{"compound": "NaTl2VCl6", "space_group": "C2/m, no. 12", "method": "r²SCAN+U+rVV10", "mean Bader atomic volume of sodium [Å^3]": 8.7, "mean Bader atomic volume of thallium [Å^3]": 33.2, "mean Bader atomic volume of vanadium [Å^3]": 9.2, "mean Bader atomic volume of chlorine [Å^3]": 30.2}
{"compound": "BaEuAl4O8", "space_group": "P-31m, no. 162", "method": "DFT-r2SCAN", "mean Bader atomic volume of barium [Å^3]": 22.9, "mean Bader atomic volume of europium [Å^3]": 19.2, "mean Bader atomic volume of aluminum [Å^3]": 3.5, "mean Bader atomic volume of oxygen [Å^3]": 16.7}